Calculated properties

At the r2SCAN+rVV10 level, tetragonal NbCoIrSi2 [I-4m2] shows a density of states within about 0.2 eV of the Fermi energy of 0.402 states/eV per atom.